DFT results

Ba2RhAu [Amm2] / r²SCAN / average atomic basin volume of barium from Bader analysis: 29.3 Å3 / average atomic basin volume of rhodium from Bader analysis: 32.1 Å3 / average atomic basin volume of gold from Bader analysis: 32.8 Å3